First-principles data

[RPBE ΔSCF on r2SCAN+rVV10 geometries] adsorbate-free Pt (111) facet, surface Pt atom (bonded to H and 9 Pt, and to Si of the adsorbate; 0.1 Å above the adsorbate-free surface's top heavy atom; one of 3 alike) beside reacted Si2H6 (split into 2 × SiH (on Pt) and 4 × H (on Pt)), coverage 0.94 per nm² (remark: its lab check passed, but had no case like this; other products may be lower): binding energy of the Pt 4f7/2 photoemission line (zero at the Fermi level, calibrated using one measured line) = 71.62 eV, ΔEB(Pt 4f7/2) relative to the substrate line = 0.56 eV